A (010)-oriented surface of orthorhombic PtNiSi2 (Pmc21) (t_film = 17.6 Å) was studied in DFT-PBEsol, where its mean density of states in a window of roughly ±0.2 eV centred on E_F equals 0.443 states/eV per atom.
Within DFT-PBE, a (11-20)-oriented surface of hexagonal TiNbN2 (P-6m2) (t_film = 8.8 Å) (remark: doubtful: the run may have ended in a false, metastable or unconverged electronic or spin state) is found to have a mean density of states in a window of roughly ±0.2 eV centred on E_F of 0.595 states/eV per atom, a spin polarization ratio near the Fermi energy of 4.71 % and a highest spin moment of any atom of 0.289 μ_B.
orthorhombic TaNb3N4 (Imm2) was studied in DFT-PBE, where its mean density of states in a window of roughly ±0.2 eV centred on E_F equals 0.197 states/eV per atom.
Within rSCAN, a two-dimensional crystal of monoclinic Ta2PdS6 (C2/m) (2 ML) is found to have a mean density of states in a window of roughly ±0.2 eV centred on E_F of 0.110 states/eV per atom.
Within DFT-PBE, a (001)-cut slab of Cr (about 10 Å thick, with nickel in place of the outermost chromium) (remark: doubtful) is found to have a mean density of states in a window of roughly ±0.2 eV centred on E_F of 1.167 states/eV per atom, a spin polarization ratio near the Fermi energy of 25.91 % and a highest spin moment of any atom of 1.289 μ_B.
Within WC, a (100)-oriented surface of tetragonal LiFeP (P4/nmm) (t_film = 9.2 Å) (remark: doubtful) is found to have a mean density of states in a window of roughly ±0.2 eV centred on E_F of 0.667 states/eV per atom.
Within DFT (LDA), hcp Cu (P63/mmc) is found to have a mean density of states in a window of roughly ±0.2 eV centred on E_F of 0.335 states/eV per atom and a ⟨v_F⟩ of 9.536 10⁵ m/s.
Within DFT-PBEsol, fcc La (Fm-3m) is found to have a mean density of states in a window of roughly ±0.2 eV centred on E_F of 1.766 states/eV per atom and a ⟨v_F⟩ of 4.536 10⁵ m/s.
Within DFT-PBEsol, a (100)-oriented surface of orthorhombic NiGe (t_film = 5.3 Å) is found to have a mean density of states in a window of roughly ±0.2 eV centred on E_F of 0.524 states/eV per atom.
Within DFT-PBE, the (110) surface of ZrTaC2 (P4/mmm) (4.6 Å film) is found to have a mean density of states in a window of roughly ±0.2 eV centred on E_F of 0.310 states/eV per atom.
Within DFT-PBEsol, a (10-10)-oriented surface of hexagonal HfReSi (P-62m) (t_film = 6.0 Å) is found to have a mean density of states in a window of roughly ±0.2 eV centred on E_F of 0.622 states/eV per atom.
Within DFT-r2SCAN, a (10-10) film of SnCu (about 7 Å thick) is found to have a mean density of states in a window of roughly ±0.2 eV centred on E_F of 0.499 states/eV per atom.
A (100) film of WMoGe2Si2 (about 8 Å thick (on the ordered crystal's own axes), with V for the outermost Ge) was studied in DFT-PBEsol, where its mean density of states in a window of roughly ±0.2 eV centred on E_F equals 0.788 states/eV per atom, its spin polarization ratio near the Fermi energy equals 19.28 % and its highest spin moment of any atom equals 0.896 μ_B.
Within DFT-PBEsol, the (010) surface of In2SbBi (P21/m) (7.2 Å film) (remark: doubtful) is found to have a mean density of states in a window of roughly ±0.2 eV centred on E_F of 0.504 states/eV per atom.
A (001)-oriented surface of B1 GdN (t_film = 4.9 Å) was studied in DFT-PBEsol, where its mean density of states in a window of roughly ±0.2 eV centred on E_F equals 0.028 states/eV per atom, its spin polarization ratio near the Fermi energy equals 87.78 % and its highest spin moment of any atom equals 6.897 μ_B.
BC8 Ge was studied in DFT-PBE, where its mean density of states in a window of roughly ±0.2 eV centred on E_F equals 0.185 states/eV per atom.
A (110)-cut slab of AuMg (~9 Å thick) was studied in DFT-PBE, where its mean density of states in a window of roughly ±0.2 eV centred on E_F equals 0.333 states/eV per atom.
Within DFT-PBEsol, a (100)-oriented surface of tetragonal MgHg2 (I4/mmm) (t_film = 5.9 Å) (remark: doubtful) is found to have a mean density of states in a window of roughly ±0.2 eV centred on E_F of 0.559 states/eV per atom.
Within DFT-PBEsol, GaAlSb2 (Cm) is found to have a mean density of states in a window of roughly ±0.2 eV centred on E_F of 0.399 states/eV per atom.
Within AM05, tetragonal CuZnAl4 (I422) is found to have a mean density of states in a window of roughly ±0.2 eV centred on E_F of 0.276 states/eV per atom, a G_VRH of 56.19 GPa, a VRH-averaged elastic modulus E of 142.2 GPa, an elastic tensor component C11 of 184.3 GPa, an elastic tensor component C12 of 65.50 GPa and an elastic tensor component C13 of 52.49 GPa.
Within DFT-PBEsol, a (010)-oriented surface of orthorhombic TaMo (Cmmm) (t_film = 13.8 Å) is found to have a mean density of states in a window of roughly ±0.2 eV centred on E_F of 0.769 states/eV per atom.
A (11-20)-oriented surface of trigonal MnCoSeTe (P3m1) (t_film = 8.0 Å) was studied in DFT (LDA) (remark: doubtful), where its mean density of states in a window of roughly ±0.2 eV centred on E_F equals 0.938 states/eV per atom, its spin polarization ratio near the Fermi energy equals -3.59 % and its highest spin moment of any atom equals 3.934 μ_B.
Within WC, a (11-20)-oriented surface of gamma-MoC (t_film = 8.7 Å) is found to have a mean density of states in a window of roughly ±0.2 eV centred on E_F of 0.452 states/eV per atom.
Within DFT-PBE, a (100)-oriented surface of monoclinic Nb3Co8 (C2/m) (t_film = 4.0 Å) is found to have a mean density of states in a window of roughly ±0.2 eV centred on E_F of 1.327 states/eV per atom, a spin polarization ratio near the Fermi energy of -52.30 % and a highest spin moment of any atom of 1.346 μ_B.